non-crystalline In-Zn oxide of metal composition In:Zn = 1:3, In atom (neighbours O at 2.09, 2.13, 2.20, 2.21, 2.28 and 2.47 Å; nearest metal Zn at 3.05 Å), sample 7, generated by quenching, no defect introduced by r2SCAN ΔSCF (remark: not checked against measurements; a learned potential made the glass) → core-level In 3d binding-energy shift (relative to its element's mean in the defect-free film) 0.10 eV
amorphous In-Ga-Zn oxide (In:Ga:Zn = 2:1:2), In atom (neighbours O at 2.06, 2.06, 2.19 and 2.22 Å; H at 1.85 and 2.37 Å; nearest metal In at 3.12 Å; 1.85 Å from the defect) at an O vacancy holding two H (charge 0; as two H on metals; the missing O was bonded to 1 In, 1 Ga and 1 Zn; nearest metals Ga at 1.7 Å, Zn at 2.1 Å, In at 2.2 Å, Zn at 3.4 Å and Ga at 3.5 Å) by r2SCAN ΔSCF (remark: not checked against measurements; a learned potential made the glass) → core-level In 3d binding-energy shift (relative to its element's mean in the defect-free film) -0.09 eV
non-crystalline In-Ga oxide of metal composition In:Ga = 3:1, nearest metal to an H on metal at an O vacancy holding one H (charge -1; with two electrons trapped on metals) by r2SCAN ΔSCF (remark: not checked against measurements; a learned potential made the glass; without the cell's charged background, about 0.2 eV higher per unit of positive charge; most sites may ionize in a larger cell; some sites aren't minima in HSE06; most sites are probably less stable than at charge +1) → core-level In 3d binding-energy shift (relative to its element's mean in the defect-free film, mean over 7 sites where that is In) -0.02 eV, core-level In 3d binding-energy shift (relative to its element's mean in the defect-free film, lowest of 7 sites where that is In) -0.51 eV, core-level In 3d binding-energy shift (relative to its element's mean in the defect-free film, highest of 7 sites where that is In) 0.51 eV, core-level In 3d binding-energy shift (relative to its element's mean in the defect-free film, mean over the 3 sites where it's bonded to 4 O and 1 H) 0.02 eV, core-level In 3d binding-energy shift (relative to its element's mean in the defect-free film, mean over the 4 sites where it's bonded to 5 O and 1 H) -0.05 eV
amorphous multicomponent oxide with In, Ga and Zn cations in a mole ratio of 5:1:6, In atom (neighbours O at 2.12, 2.12, 2.20, 2.23, 2.27 and 2.30 Å; nearest metal Zn at 2.83 Å), sample 5, generated by quenching, no defect introduced by HSE06 ΔSCF on r2SCAN geometries (remark: not checked against measurements; a learned potential made the glass) → core-level In 3d binding-energy shift (relative to its element's mean in the defect-free film) -0.15 eV
amorphous multicomponent oxide with In, Ga and Zn cations in a mole ratio of 2:3:1, In atom (with a share of the trapped electrons; neighbours O at 2.16, 2.21, 2.22, 2.30 and 2.38 Å; nearest metal Ga at 2.72 Å; 2.41 Å from the defect) at an O vacancy (charge 0; the missing O was bonded to 2 In and 1 Ga; nearest metals Ga at 1.5 Å, In at 2.4 Å, In at 2.5 Å, Zn at 2.9 Å and Ga at 2.9 Å) by HSE06 ΔSCF on r2SCAN geometries (remark: not checked against measurements; a learned potential made the glass) → core-level In 3d binding-energy shift (relative to its element's mean in the defect-free film) -0.83 eV
amorphous multicomponent oxide with In, Ga and Zn cations in a mole ratio of 10:1:1, In atom (neighbours O at 2.09, 2.10, 2.14, 2.17 and 2.49 Å; nearest metal Zn at 3.22 Å; 1.8 Å from the defect) at an O vacancy (charge +2; the missing O was bonded to 3 In; nearest metals In at 1.8 Å, In at 2.4 Å, In at 2.5 Å, In at 3.2 Å and In at 3.3 Å) by r2SCAN ΔSCF (remark: not checked against measurements; a learned potential made the glass; without the cell's charged background, about 0.2 eV higher per unit of positive charge) → core-level In 3d binding-energy shift (relative to its element's mean in the defect-free film) 0.62 eV
SiO2 on InGaZnO4 (both amorphous, model 2), In atom (bonded to 5 O at 2.05 to 2.21 Å; 1.8 Å from the defect's centre; 1.4 Å into the amorphous InGaZnO4 from the interface) at a Ga vacancy with added H (charge -2; 1.1 Å into the amorphous InGaZnO4 from the interface) in a stack by PBEsol ΔSCF on HSE06 geometries (remark: atoms' shifts narrowly missed their lab check; one small model of the interface; includes a wider rearrangement of the stack; atoms move off their sites) → core-level In 3d binding-energy shift (relative to the same atom without the defect) -1.30 eV, initial-state part of the In 3d shift (relative to the same atom without the defect) -1.26 eV, final-state (screening) part of the In 3d shift (relative to the same atom without the defect) -0.04 eV
amorphous Al2O3 on an amorphous InGa3Zn2O8 substrate, In atom (bonded to 6 O at 2.07 to 2.43 Å; bonded to the added O; 5.6 Å into the amorphous InGa3Zn2O8 from the other interface) at interstitial O (charge 0; 6.4 Å into the amorphous InGa3Zn2O8 from the interface) in a stack by r2SCAN ΔSCF on HSE06 geometries (remark: atoms' shifts narrowly missed their lab check; one small model of the interface; includes a wider rearrangement of the stack; atoms move off their sites) → core-level In 3d binding-energy shift (relative to the mean line inside the amorphous InGa3Zn2O8 without the defect) 0.24 eV
amorphous multicomponent oxide with In, Ga and Zn cations in a mole ratio of 1:3:2, nearest metal to an H on metal at interstitial H (charge -1) by HSE06 ΔSCF on r2SCAN geometries (remark: not checked against measurements; a learned potential made the glass; without the cell's charged background, about 0.2 eV higher per unit of positive charge; some sites include a lasting rearrangement of the glass; most sites probably have a lower form) → core-level In 3d binding-energy shift (relative to its element's mean in the defect-free film, lowest of 5 sites where that is In) -0.60 eV, core-level In 3d binding-energy shift (relative to its element's mean in the defect-free film, highest of 5 sites where that is In) 0.24 eV
amorphous In-Zn oxide (In:Zn = 2:1), In atom (with a share of the trapped electrons; neighbours O at 2.09, 2.23, 2.28 and 2.32 Å; nearest metal Zn at 3.12 Å; 2.8 Å from the defect) at interstitial H (charge -1; as a hydroxyl; nearest metals In at 2.4 Å, In at 2.6 Å, Zn at 2.7 Å, Zn at 2.7 Å and In at 2.8 Å) by r2SCAN ΔSCF (remark: not checked against measurements; a learned potential made the glass; it may ionize in a larger cell; metals trap two of the electrons, and in HSE06 such forms are almost never as stable as charge +1; without the cell's charged background, about 0.2 eV higher per unit of positive charge) → core-level In 3d binding-energy shift (relative to its element's mean in the defect-free film) -1.05 eV
non-crystalline In-Ga oxide of metal composition In:Ga = 2:1, In atom (with a share of the trapped electrons; neighbours O at 2.08, 2.25, 2.28, 2.28 and 2.29 Å; nearest metal In at 3.01 Å; 2.08 Å from the defect) at an O vacancy (charge 0; the missing O was bonded to 3 In and 1 Ga; nearest metals In at 2.0 Å, In at 2.1 Å, In at 2.1 Å, Ga at 2.3 Å and Ga at 4.0 Å) by r2SCAN ΔSCF (remark: not checked against measurements; a learned potential made the glass; it may ionize in a larger cell) → core-level In 3d binding-energy shift (relative to its element's mean in the defect-free film) -0.49 eV
amorphous multicomponent oxide with In, Ga and Zn cations in a mole ratio of 3:2:1, In atom (neighbours O at 2.04, 2.10, 2.10 and 2.23 Å; H at 1.89 Å; nearest metal In at 3.14 Å; 1.89 Å from the defect) at an O vacancy holding one H (charge +1; as H on metal; the missing O was bonded to 4 In; nearest metals In at 2.0 Å, In at 2.2 Å, In at 2.2 Å, In at 2.3 Å and Ga at 3.3 Å) by LAK ΔSCF on r2SCAN geometries (remark: not checked against measurements; a learned potential made the glass; without the cell's charged background, about 0.2 eV higher per unit of positive charge) → core-level In 3d binding-energy shift (relative to its element's mean in the defect-free film) 0.16 eV
amorphous multicomponent oxide with In, Ga and Zn cations in a mole ratio of 3:1:2, In atom (with a share of the trapped electrons; neighbours O at 2.08, 2.14, 2.19, 2.29 and 2.43 Å; nearest metal Ga at 2.85 Å; 2.31 Å from the defect) at an O vacancy (charge 0; the missing O was bonded to 3 In and 1 Ga; nearest metals In at 1.5 Å, Ga at 1.8 Å, In at 2.3 Å, In at 2.4 Å and Zn at 3.0 Å) by r2SCAN ΔSCF (remark: not checked against measurements; a learned potential made the glass; it may ionize in a larger cell) → core-level In 3d binding-energy shift (relative to its element's mean in the defect-free film) -0.26 eV
non-crystalline In-Zn oxide of metal composition In:Zn = 1:2, In atom (with a share of the trapped electrons; neighbours O at 2.11, 2.17, 2.20 and 2.20 Å; nearest metal Zn at 3.02 Å; 2.08 Å from the defect) at an O vacancy (charge 0; the missing O was bonded to 2 In and 2 Zn; nearest metals Zn at 1.7 Å, In at 2.1 Å, In at 2.1 Å, Zn at 2.7 Å and Zn at 3.3 Å) by HSE06 ΔSCF on r2SCAN geometries (remark: not checked against measurements; a learned potential made the glass; it may ionize in a larger cell) → core-level In 3d binding-energy shift (relative to its element's mean in the defect-free film) -0.35 eV
amorphous InGaZnO4 (cooled at 270 K/ps), In atom (with a share of the trapped electrons; neighbours O at 2.11, 2.11 and 2.19 Å; nearest metal Ga at 2.62 Å; 1.33 Å from the defect) at an O vacancy with one H 2.7 Å away (charge -1; as H on metal; the missing O was bonded to 1 In, 1 Ga and 1 Zn; the metals nearest to the vacant site are In at 1.3 Å, Ga at 1.6 Å, Zn at 2.7 Å, In at 3.1 Å and Ga at 3.4 Å) by LAK ΔSCF on r2SCAN geometries (remark: not checked against measurements; a learned potential made the glass; metals trap two of the electrons, and in HSE06 such forms are almost never as stable as charge +1; without the cell's charged background, about 0.2 eV higher per unit of positive charge) → core-level In 3d binding-energy shift (relative to its element's mean in the defect-free film) -0.04 eV
amorphous In-Ga-Zn oxide (In:Ga:Zn = 1:4:1), In atom (with a share of the trapped electrons; neighbours O at 2.08, 2.11, 2.26 and 2.34 Å; nearest metal Ga at 2.62 Å; 5.64 Å from the defect) at interstitial H (charge -1; as a hydroxyl; nearest metals Zn at 2.4 Å, Ga at 2.4 Å, Ga at 2.4 Å, Ga at 2.5 Å and Ga at 2.7 Å) by r2SCAN ΔSCF (remark: not checked against measurements; a learned potential made the glass; metals trap two of the electrons, and in HSE06 such forms are almost never as stable as charge +1; includes a lasting rearrangement of the glass; without the cell's charged background, about 0.2 eV higher per unit of positive charge) → core-level In 3d binding-energy shift (relative to its element's mean in the defect-free film) -0.58 eV
zinc-blende InP (F-43m), N on P's site next to a vacancy of P, charge -1, atom: In with 1 N at 2.28 Å, 2 P at 2.63 to 2.76 Å and 1 In at 3.10 Å, 2.3 Å from the defect by PBEsol ΔSCF on r2SCAN geometries (remark: such values missed their lab check, which had only other elements; one k-point can split like atoms by about 0.3 eV) → core-level In 3d binding-energy shift (relative to the perfect crystal) -0.49 eV
non-crystalline In-Ga oxide of metal composition In:Ga = 1:2, In atom (with a share of the trapped electrons; neighbours O at 2.09, 2.13, 2.17 and 2.32 Å; nearest metal Ga at 2.59 Å; 1.65 Å from the defect) at an O vacancy (charge 0; the missing O was bonded to 3 In and 1 Ga; nearest metals In at 1.7 Å, Ga at 2.1 Å, In at 2.3 Å, In at 2.4 Å and Ga at 3.0 Å) by r2SCAN ΔSCF (remark: not checked against measurements; a learned potential made the glass) → core-level In 3d binding-energy shift (relative to its element's mean in the defect-free film) -0.36 eV
non-crystalline In-Zn oxide of metal composition In:Zn = 1:1, In atom (neighbours O at 2.07, 2.07, 2.07 and 2.13 Å; nearest metal Zn at 3.22 Å; 2.13 Å from the defect) at an O vacancy (charge +2; the missing O was bonded to 2 In and 2 Zn; nearest metals In at 2.1 Å, In at 2.2 Å, Zn at 2.4 Å, Zn at 2.7 Å and Zn at 3.3 Å) by LAK ΔSCF on r2SCAN geometries (remark: not checked against measurements; a learned potential made the glass; without the cell's charged background, about 0.2 eV higher per unit of positive charge) → core-level In 3d binding-energy shift (relative to its element's mean in the defect-free film) 0.25 eV
non-crystalline In-Zn oxide of metal composition In:Zn = 5:1, In atom (neighbours O at 2.05, 2.07, 2.09, 2.24 and 2.47 Å; nearest metal In at 3.13 Å), sample 7, generated by quenching, no defect introduced by r2SCAN ΔSCF (remark: not checked against measurements; a learned potential made the glass) → core-level In 3d binding-energy shift (relative to its element's mean in the defect-free film) 0.28 eV
amorphous Al2O3 on amorphous In3GaZn2O8, In atom (bonded to 5 O at 2.05 to 2.36 Å; 3.3 Å from the defect's centre; 0.4 Å into the amorphous In3GaZn2O8 from the interface) at C on O's site with added H (charge +7; 0.6 Å into the amorphous In3GaZn2O8 from the interface) in a stack by HSE06 ΔSCF (remark: atoms' shifts narrowly missed their lab check; one small model of the interface; includes a wider rearrangement of the stack; an unsure alignment; atoms move off their sites) → core-level In 3d binding-energy shift (relative to the same atom without the defect) 1.31 eV
amorphous multicomponent oxide with In, Ga and Zn cations in a mole ratio of 1:2:1, In atom (neighbours O at 2.09, 2.10, 2.12, 2.17, 2.21 and 2.22 Å; nearest metal Zn at 3.10 Å), sample 5, generated by quenching, no defect introduced by LAK ΔSCF on r2SCAN geometries (remark: not checked against measurements; a learned potential made the glass) → core-level In 3d binding-energy shift (relative to its element's mean in the defect-free film) -0.44 eV
amorphous multicomponent oxide with In, Ga and Zn cations in a mole ratio of 5:1:3, In atom (neighbours O at 2.01, 2.09, 2.13, 2.14 and 2.32 Å; nearest metal In at 3.13 Å; 2.61 Å from the defect) at interstitial H (charge +1; as a hydroxyl; nearest metals Zn at 2.6 Å, In at 2.6 Å, In at 2.7 Å, In at 2.7 Å and In at 2.8 Å) by r2SCAN ΔSCF (remark: not checked against measurements; a learned potential made the glass; without the cell's charged background, about 0.2 eV higher per unit of positive charge) → core-level In 3d binding-energy shift (relative to its element's mean in the defect-free film) 0.20 eV
amorphous multicomponent oxide with In, Ga and Zn cations in a mole ratio of 2:1:3, In atom (with a share of the trapped electrons; neighbours O at 2.20, 2.23, 2.26 and 2.45 Å; nearest metal Zn at 2.65 Å; 3.23 Å from the defect) at interstitial H (charge -1; as a hydroxyl; nearest metals Zn at 2.5 Å, Zn at 2.6 Å, In at 2.8 Å, Ga at 3.0 Å and In at 3.2 Å) by HSE06 ΔSCF on r2SCAN geometries (remark: not checked against measurements; a learned potential made the glass; it may ionize in a larger cell; metals trap two of the electrons, and in HSE06 such forms are almost never as stable as charge +1; includes a lasting rearrangement of the glass; without the cell's charged background, about 0.2 eV higher per unit of positive charge) → core-level In 3d binding-energy shift (relative to its element's mean in the defect-free film) -0.75 eV